crystal; case; functional; remark; initial-state gallium 1s core-electron binding energy minus its mean value in the film without defects [eV]; initial-state Ga 1s core-level shift (CLS) from the same atom's binding energy in the pristine structure [eV]
amorphous InGaZnO4 cooled from the melt at 3 K/ps; "Ga atom (bonded to 5 O; 3.88 Å from the defect) at an O vacancy (charge +2; the missing O was bonded to 1 In, 1 Ga and 2 Zn; nearest metals Zn at 2.2 Å, In at 2.5 Å, Ga at 2.7 Å, Zn at 3.0 Å and In at 3.5 Å)"; r2SCAN meta-GGA; "not checked against measurements; a learned potential made the glass; includes a lasting rearrangement of the glass; without the cell's charged background, about 0.2 eV higher per unit of positive charge; with the core hole its sign may differ"; -0.33; 0.28